{"formula": "interstitial H near the interface of SiO2 on GaN(1-100)", "case": "3.3 Å into the amorphous SiO2 from interface 1, bonded to 1 O at charge +1, bonded to 1 Si at charge -1", "xc": "DFT-HSE06", "remark": "one site in one model; this method missed its lab check", "isotropic H-1 hyperfine coupling constant of the atom with the largest spin density, charge state 0 [MHz]": 1459.9}